Formula  Space group  Case  Method  Remark  Result
LaYAg2  Fm-3m  -  r²SCAN+SOC  -  density of states within about 0.2 eV of the Fermi level 0.685 states/eV per atom; mean Fermi velocity 4.016 10⁵ m/s
Ag2AlCu3  P2/m, No. 10  (110) face, t_film = 9.4 Å  LDA  -  density of states within about 0.2 eV of the Fermi level 0.341 states/eV per atom
ScZrIrAg  F-43m  (110) surface, 9.3 Å film  PBEsol  -  density of states within about 0.2 eV of the Fermi level 0.834 states/eV per atom
Li2N2U  P-3m1, No. 164  (10-11) face, t_film = 10.5 Å  r2SCAN  -  density of states within about 0.2 eV of the Fermi level 0.244 states/eV per atom; spin polarisation near the Fermi level 99.96 %; largest spin moment on one atom 1.914 μB
B2V2Zr  I4/mmm, No. 139  (100) face, t_film = 8.5 Å  HSE06  -  density of states within about 0.2 eV of the Fermi level 0.611 states/eV per atom
NiPt  P3m1, No. 156  (11-20) face, t_film = 5.3 Å  r2SCAN  -  density of states within about 0.2 eV of the Fermi level 0.610 states/eV per atom; spin polarisation near the Fermi level -38.56 %; largest spin moment on one atom 1.276 μB
Au3BiSn2  P21/m, No. 11  (100) face, t_film = 14.4 Å  LDA  doubtful  density of states within about 0.2 eV of the Fermi level 0.424 states/eV per atom
Ba2CaSr  P4mm, No. 99  (110) face, t_film = 10.1 Å  WC  -  density of states within about 0.2 eV of the Fermi level 0.854 states/eV per atom
Fe2NbTi3  P4/mmm, No. 123  (110) face, t_film = 8.3 Å  HSE06  -  density of states within about 0.2 eV of the Fermi level 0.643 states/eV per atom
As2BaNiV  I-4m2, No. 119  -  r2SCAN  -  density of states within about 0.2 eV of the Fermi level 0.421 states/eV per atom; spin polarisation near the Fermi level 42.27 %; shear modulus (Hill average) 35.51 GPa; Young's modulus (Hill average) 90.66 GPa; elastic constant C11 126.8 GPa; elastic constant C12 34.65 GPa
TiTa2Ru4Al  -  (110) film, about 9 Å thick, with Ag for the outermost Al  PBEsol  -  density of states within about 0.2 eV of the Fermi level 0.645 states/eV per atom
V2Se3  P21/m  (010) surface, 8.2 Å film  PBEsol  -  density of states within about 0.2 eV of the Fermi level 0.740 states/eV per atom
Ni2Si2Y3  Immm, No. 71  (010) face, t_film = 10.1 Å  PBEsol  -  density of states within about 0.2 eV of the Fermi level 1.008 states/eV per atom
Ir5Rh4  Immm, No. 71  (001) face, t_film = 17.1 Å  HSE06  -  density of states within about 0.2 eV of the Fermi level 0.840 states/eV per atom
SrPtAl2Si  I4mm  -  r2SCAN  -  density of states within about 0.2 eV of the Fermi level 0.335 states/eV per atom
Ag8Pd  I4/mmm, No. 139  -  LDA  -  density of states within about 0.2 eV of the Fermi level 0.254 states/eV per atom
LaMgSn  I4/mmm, No. 139  (100) face, t_film = 6.8 Å  HSE06  doubtful  density of states within about 0.2 eV of the Fermi level 0.727 states/eV per atom
AuSbSn2  R-3m, No. 166  (11-20) face, t_film = 4.2 Å  LDA  -  density of states within about 0.2 eV of the Fermi level 0.500 states/eV per atom
Ag2ScY3  P4/mmm, No. 123  (101) face, t_film = 13.6 Å  LDA  -  density of states within about 0.2 eV of the Fermi level 1.280 states/eV per atom
MoSeTe3V  C2/m, No. 12  2D form, number of layers: 4  rev-vdW-DF2  -  density of states within about 0.2 eV of the Fermi level 0.691 states/eV per atom
MoPt  Pmma  (110) surface, 5.8 Å film  r2SCAN  -  density of states within about 0.2 eV of the Fermi level 1.115 states/eV per atom
Au4Pt5  I4/mmm, No. 139  -  r²SCAN+SOC  -  density of states within about 0.2 eV of the Fermi level 0.722 states/eV per atom
Hg2In2Sr  I4/mmm, No. 139  (100) face, t_film = 4.6 Å  PBEsol  doubtful  density of states within about 0.2 eV of the Fermi level 0.755 states/eV per atom
HfCoSi  Pnma  (001) surface, 7.0 Å film  r2SCAN  -  density of states within about 0.2 eV of the Fermi level 0.903 states/eV per atom